We ran a learned potential (on structures that it relaxed and DFT didn't) on O3-NaScO2 [R-3m] (ion: Na, by: vacancy, directions: 1) and found that its activation energy for sodium migration by the vacancy mechanism along the most favourable path, from a machine-learned interatomic potential is 0.88 eV.